DFT results

Within r2SCAN meta-GGA, rock-salt TaC in Fm-3m is found to have a mean coefficient of linear thermal expansion at 100 K of 3.5 ppm/°C, a mean coefficient of linear thermal expansion at 200 K of 5.0 ppm/°C, a mean coefficient of linear thermal expansion at 300 K of 6.0 ppm/°C, a mean coefficient of linear thermal expansion at 400 K of 6.6 ppm/°C, a mean coefficient of linear thermal expansion at 500 K of 6.9 ppm/°C and a mean coefficient of linear thermal expansion at 700 K of 7.2 ppm/°C. As measured, it has a linear thermal expansion coefficient of 6.3 10⁻⁶/K (mean). Within r2SCAN meta-GGA, tetragonal calcium diazenide in I4/mmm is found to have a mean coefficient of linear thermal expansion at 100 K of 9.3 ppm/°C, a mean coefficient of linear thermal expansion at 200 K of 17.2 ppm/°C, a mean coefficient of linear thermal expansion at 300 K of 19.6 ppm/°C, a mean coefficient of linear thermal expansion at 400 K of 21.0 ppm/°C, a mean coefficient of linear thermal expansion at 500 K of 21.0 ppm/°C and a mean coefficient of linear thermal expansion at 700 K of 21.0 ppm/°C. Within r2SCAN meta-GGA, cubic Ti3HfC4 in Pm-3m is found to have a mean coefficient of linear thermal expansion at 1000 K of 8.4 ppm/°C and a mean coefficient of linear thermal expansion at 1300 K of 8.5 ppm/°C. Bi2(SeO3)2(SeO4) in C2/c was studied in r2SCAN meta-GGA, where its mean coefficient of linear thermal expansion at 1000 K equals 13.8 ppm/°C.